First-principles data

Compound  Symmetry  Functional  Mean distance d_avg of the 9 nearest atoms from the Ni site [Å]
monoclinic Ce2NiGe (cerium nickel germanide)  P21/m  DFT (PBEsol)  2.844